DFT results

Within DFT-HSE06, a Mg–Sr defect pair (Mg_{Hf}–Sr_{Hf}) in baddeleyite-type HfO2 (remark: the host may rearrange around Mg_Hf–Sr_Hf(0)) is found to have a spin magnetic moment in the 0 charge state of 0 μB.